Computed values

Calculations on the Σ81 (778)[1-10] symmetric tilt grain boundary in bcc W with PBEsol + spin-orbit coupling + Landauer transport (remark: the same calculation in r2SCAN missed its lab check) yield a specific resistance of 1.32 fΩ m², a mean electron reflection probability of 51.1 % and a Landauer conductance per area of 0.3874 ×10¹⁵ S/m².